crystal & case & functional & remark & result \\
\hline
fluorinated monoclinic HfO2(-111), with 18.3 F per nm² & one impact of a neutral 75 eV Ar atom, incident along the normal, aimed at a point 0.1 Å from the highest Hf atom, on a line that passes 0.54 Å from F 1.8 Å above the top and 0.10 Å from Hf at the top, slab at 0 K, depths below the host's highest atom, negative above it & r2SCAN molecular dynamics & one trajectory, not a mean & depth z of the projectile 20.7 fs into the simulation -1.79 Å; depth z of the projectile 27.9 fs into the simulation -1.39 Å; depth z of the projectile 50.5 fs into the simulation -2.04 Å; depth z of the projectile 70.8 fs into the simulation -2.98 Å; depth z of the projectile 92.3 fs into the simulation -4.00 Å; depth z of the projectile 113.7 fs into the simulation -5.05 Å \\
zeta-Nb$_2$O$_5$ & Cu atom occupying a Nb lattice site (Cu$_\text{Nb}$), using elemental reference phases for the atomic chemical potentials & HSE06 & a hybrid suits this metal reservoir poorly; not checked against measurements & formation energy in the -4 charge state with the Fermi level at the valence band maximum 20.06 eV \\
m-Hf$_{0.5}$Zr$_{0.5}$O$_2$ (111) slab in vacuum (P21/c, 6 cation layers) & Hf and Zr on alternating planes, bare faces, 1 Sr_Hf + 1 V_O in each 49 Å² cell, dopants at the film centre & r2SCAN on r2SCAN+rVV10 geometries & not checked against measurements & energy of solution of rock-salt SrO with formation of monoclinic HfO$_2$ 1.418 eV per Sr; magnitude of the doping-induced change in the vacuum-level step 0.35 eV \\
a-InGaZnO (In:Ga:Zn = 1:4:1) & In atom (bonded to 6 O; 3.58 Å from the defect) at interstitial H (charge -1; as H on metal; nearest metals Ga at 1.8 Å, In at 1.9 Å, Ga at 2.8 Å, Ga at 3.0 Å and Zn at 3.2 Å) & r2SCAN & not checked against measurements; a learned potential made the glass; usually not the lowest form at this charge; without the cell's charged background, about 0.2 eV higher per unit of positive charge; with the core hole its sign may differ & ΔE$_B$(In 1s, initial state) with respect to the pristine-film In average -0.04 eV; In 1s binding energy shift in the initial-state approximation, relative to the same atom without the defect -0.01 eV \\